First-principles data

1. amorphous InGaZnO4 of low density (5.53 g/cm³), Zn atom (bonded to 4 O; 2.46 Å from the defect) at interstitial H (charge -1; as a hydroxyl; nearest metals Zn at 2.4 Å, Zn at 2.5 Å, Zn at 2.7 Å, In at 3.2 Å and Ga at 3.3 Å): r²SCAN (remark: not checked against measurements; a learned potential made the glass; it may ionize in a larger cell; metals trap two of the electrons, and in HSE06 such forms are almost never as stable as charge +1; includes a lasting rearrangement of the glass; without the cell's charged background, about 0.2 eV higher per unit of positive charge; with the core hole its sign may differ) Zn 1s binding energy shift without final-state effects, relative to the Zn average in the defect-free film 0.36 eV, initial-state Zn 1s core-level binding energy shift relative to the same atom in the defect-free structure 0.37 eV
2. rutile TiO2 in P42/mnm, Ca on Ti's site: r²SCAN Bader charge of the Ca atom in charge state 0 1.56 e, Bader charge of the Ca atom in charge state -2 1.57 e
3. amorphous SiO2 with 4.1 OH per nm², reaction O-[C3H9Si]* + WF6 → O-WF5* + [C3H9Si]F at a full inhibitor layer of (dimethylamino)trimethylsilane (bound by SiMe3(NMe2) + H* → SiC3H9* + C2H7N; 2.8 per nm²), less one molecule per cell,, 1.45 nm² cell, gas at 10 Pa: transition-state theory on rev-vdW-DF2//r2SCAN+rVV10 (remark: not checked against measurements; one patch of a glass that a learned potential made; the slab has a lower form; with estimated vibrations) log10(r_net / s⁻¹) per site at 250 °C, competing reactions neglected -17.3, log10(r_net / s⁻¹) per site at 400 °C, competing reactions neglected -13.5, log10(r_net / s⁻¹) per site at 550 °C, competing reactions neglected -11.1
4. amorphous HfO2 with 6.7 F per nm², ligand transfer F* + BCl3 → Cl* + BFCl2, which hands Cl to a top Hf atom (originally bonded to 5 F and 1 O), 1.19 nm² cell: r2SCAN+rVV10 (remark: one patch of a glass that a learned potential made; the surface is metastable, as it has a lower form) zero-point energy correction to the activation barrier, relative to the adsorbed state -0.04 eV, ZPE correction to E_TS (referenced to separated reactants) 0.01 eV, zero-point energy change upon adsorption prior to reaction 0.04 eV, difference in zero-point vibrational energy between the separated products and the separated reactants 0.02 eV
5. reaction Ru(C2H5)Cp(CO)2* → Ru(CH3CH)Cp(CO)2* + H* on Ru(0001) precovered with 5.0 O per nm², slab area 1.59 × 10⁻¹⁴ cm² per cell: harmonic transition-state theory on optB88-vdW//rev-vdW-DF2 (remark: the same calculation in rev-vdW-DF2 missed its lab check on clean surfaces' barriers; may be too fast, as any rise to the separated fragments isn't counted) log10(k_f/s⁻¹) at 200 °C 7.9, log10(k_f/s⁻¹) at 300 °C 8.7, log10(k_f/s⁻¹) at 400 °C 9.3, log10 of the probability of reaction per impinging gas molecule at 300 °C, provided the layer does not block it 0.0
6. Si(111) capped by a monolayer of H, one on each topmost Si, etch step (*Si)SiH2F → *SiF + SiH2(g) (SiH2 leaving), periodic surface cell, 1.15 nm² in area: rev-vdW-DF2//r2SCAN+rVV10 (remark: r2SCAN+rVV10 missed its lab check on desorption; a structure isn't fully relaxed) energy of reaction with the products at infinite separation 2.83 eV
7. reaction CH2* + O* → CH* + OH* on the Mo(110) surface: rev-vdW-DF2 (remark: this method missed its lab check) activation energy relative to the separately adsorbed reactants 1.12 eV